Calculated properties

Formula & Space group & System & Functional & Remark & Average electron effective mass [m_e] & lab value \\
\hline
hexagonal ZnTe & P63mc & - & WC & - & 0.08 & ZnTe (F-43m): electron mass = 0.12 m_e (weighted average over directions) \\
GeC & P3m1 & - & LDA & - & 0.47 & - \\
Co4P4Se3S & R3 & - & r2SCAN & doubtful: two programs disagree under PBEsol & 3.77 & - \\
CdPbF6 & R-3 & - & r2SCAN+D3(BJ) & - & 0.39 & - \\
C5H3Br2N & Fmm2 & - & LDA & - & 2.03 & - \\
BN & P-6m2 & +3% uniaxial strain along [1-100], other dimensions held & rev-vdW-DF2 & doubtful & 0.77 & - \\
PbMg2SeTe2 & Cm & - & PBEsol & - & 0.56 & - \\
CO2 & P42/mnm & at p = 0.5 GPa & r2SCAN+D3(BJ) & - & 0.71 & - \\
C2H3N & Cmc21 & at p = 3 GPa & mBEEF & - & 1.07 & - \\
MgZn3STe3 & Amm2 & under uniaxial strain of +1% in the [100] direction & PBEsol & - & 0.10 & - \\
Pb2Ga2O5 & Immm & - & SOGGA & - & 0.84 & - \\
Pb5STe4 & Imm2 & - & r2SCAN & - & 0.70 & - \\
CuGaSiSe4 & Aem2 & - & r2SCAN & doubtful & 0.21 & - \\
Hf2ZrSn2S10 & P-3m1 & - & optB88-vdW & - & 0.64 & - \\
HgMg3S4 & R3m & - & PBEsol & - & 0.18 & - \\
Al2SbAsS6Se2 & P1 & - & HSE06 & - & 0.82 & - \\
ThRhAs & F-43m & - & r2SCAN & doubtful & 0.12 & - \\
K2CaPbI6 & Fm-3m & - & LDA & - & 0.32 & - \\
O2BrF & Cc & - & TASK & doubtful & 1.94 & - \\
Si2S3Se & P-1 & P-1 order with 50% unlike pairs & r2SCAN+D3(BJ) & - & 0.88 & - \\
C4H10Te & P1 & - & HSE06+D3(BJ) & - & 0.76 & - \\
LiSeAsS & Cm & - & PBEsol+D3(BJ) & doubtful & 0.12 & - \\
SnGeIn2O5 & P3m1 & - & r2SCAN & - & 0.19 & - \\
LiS & P63/mmc & +3% isotropic strain within the (0001) plane & TPSS & - & 0.59 & - \\
Mg4SeSTe2 & Aem2 & - & optPBE-vdW & - & 0.20 & - \\
Na2H4InO4Br & P4/nmm & using the Na2H4InO4Cl cell parameters & LDA & - & 0.40 & - \\
BiNbO4 & Cmc21 & +2% [100] uniaxial strain, lateral dimensions fixed & PBEsol & doubtful & 0.78 & - \\
SrS & Pm-3m & - & HSE06 & - & 0.36 & - \\
Ba2BiSbO2Te3 & Cm & - & r2SCAN & doubtful & 0.28 & - \\
C4H4I2HgN2 & C2/c & - & LDA & - & 0.52 & - \\
Ga2AlP3 & Cm & +1% isotropic strain within the (010) plane & PBEsol+D3(BJ) & - & 0.28 & - \\
NaLiPb2Cl6 & R3 & on the lattice of NaLiSn2Cl6 & PBEsol & - & 1.34 & - \\